Computed values

C$_{6}$H$_{4}$Te$_{4}$ in P2$_{1}$/c; rVV10 (remark: doubtful: the gap is so narrow that the bands may be inverted); hole mass (harmonic mean over directions): 0.689 m_e
MgHg$_{2}$ZnTe$_{4}$ in Pmm2, -1% uniaxial strain along [001]; r2SCAN; hole mass (harmonic mean over directions): 0.161 m_e; energy relative to the unstrained cell: 0.242 meV/atom; uniaxial stress, positive in tension: -0.254 GPa